DFT results

PBEsol run on monoclinic Ti5Nb3C4 (Cm), neutral Ti vacancy defect (Vac_Ti) (site 1 of 4), 24 atoms/cell finished: electronic density of states near the Fermi level (within about 0.4 eV) = 0.622 states/eV per atom
PET-OMAD-S (machine-learned potential) run on tetragonal Hf2NbC3(001) surface (I4/mmm), film 20.4 angstroms in thickness finished: surface formation energy = 1.81 J m⁻²
r2SCAN run on ScZr8 (I4/mmm) finished: average volume per atom = 23.4 Å^3/atom
r2SCAN run on Y3C2 (R-3m), (11-20) surface, 3.6 Å film finished: electronic density of states near the Fermi level (within about 0.2 eV) = 0.562 states/eV per atom
WC run on trigonal WNiP (P31m), As substitutional on P (As_P) (3-fold site), 1 of 9 replaced (remark: doubtful: it includes the strain energy of another functional's geometry) finished: substitutional energy = 1.62 eV
HSE06 run on orthorhombic ordered In0.25Ga0.5Al0.25P0.5As0.5 (Fmm2) finished: average volume per atom = 22.8 Å^3/atom
r2SCAN run on orthorhombic Pt3B (P2221), N substitutional on B (N_B), 1 of 8 replaced finished: electronic density of states near the Fermi level (within about 0.4 eV) = 0.439 states/eV per atom
HSE06 run on hexagonal ZnTe (P6422), Ni substitutional on Zn (Ni_Zn), 1 of 12 replaced (remark: doubtful: it includes the strain energy of another functional's geometry) finished: substitutional energy = 0.80 eV
HSE06 run on tetragonal CsAuC2(110) surface (P4/mmm), film 16.7 angstroms in thickness finished: surface formation energy = 0.11 J m⁻²
r2SCAN run on tetragonal Pd6CuGa (P4/mmm) finished: electronic density of states near the Fermi level (within about 0.4 eV) = 0.840 states/eV per atom
PBEsol run on trigonal Sc6Sn2S (P-3m1) finished: electronic density of states near the Fermi level (within about 0.4 eV) = 1.062 states/eV per atom
LDA run on trigonal Pd2AuSe3 (P-3m1), Sb substitutional on Au (Sb_Au), 1 of 6 replaced finished: electronic density of states near the Fermi level (within about 0.4 eV) = 0.295 states/eV per atom
BLYP run on Ca2Pd3Zn (R-3m), Sr substituting for Ca, 1 in 8 finished: electronic density of states near the Fermi level (within about 0.4 eV) = 0.345 states/eV per atom
PBEsol run on monoclinic SrW2O6 (C2/m) finished: θD from elastic constants = 355.9 K
AM05 run on hexagonal Hf6RuAl2 (P-62m), neutral antisite Ru on the Al sublattice (Ru_Al), 27-atom supercell, referenced to the pure elements (remark: doubtful: it includes the strain energy of another functional's geometry) finished: formation energy = 0.75 eV
MACE-MPA-0 (machine-learned potential) run on Co2CuAl2 (I4/mmm), (110) surface, 6.0 Å film finished: surface formation energy = 1.54 J m⁻²
LDA run on orthorhombic La5Si2Te (Fmmm), neutral La vacancy defect (Vac_La) (site 2 of 3), 32 atoms/cell finished: electronic density of states near the Fermi level (within about 0.4 eV) = 0.990 states/eV per atom
PBEsol run on tetragonal Ba2MgAg3Zn4 (P-4m2), neutral Zn interstitial (Zn_i), 30 atoms/cell finished: electronic density of states near the Fermi level (within about 0.4 eV) = 0.534 states/eV per atom
PBEsol run on tetragonal ScRhAu2 (I-4m2) finished: ΔEf = -0.65 eV atom⁻¹
r2SCAN run on TiTa4Nb5 (P4/mmm), (110) surface, 9.3 Å film finished: mean nearest-neighbour distance = 2.740 Å, film thickness t from the outermost nuclear positions = 6.851 Å, minimum nearest-neighbour distance = 2.707 Å
r2SCAN run on tetragonal PtNi3Al4 (I4/mmm), In substitutional on Al (In_Al), 1 of 16 replaced finished: substitutional energy = 1.54 eV
PBEsol run on monoclinic Ni4Au2Ag3 (C2/m) finished: electronic density of states near the Fermi level (within about 0.4 eV) = 1.373 states/eV per atom, spin polarization P close to the Fermi level = -23.44 %, maximum spin magnetic moment on a single atom = 0.231 μB
HSE03 run on tetragonal SmOBr (P4/nmm) finished: net spin moment = 1.67 μ_B/atom
PBE0 run on triclinic Ag3MnP2O8 (P-1) finished: theoretical max. energy gap near EF = 3.636 eV, theoretical E_LUMO − E_HOMO = 3.636 eV, maximum spin magnetic moment on a single atom = 3.489 μB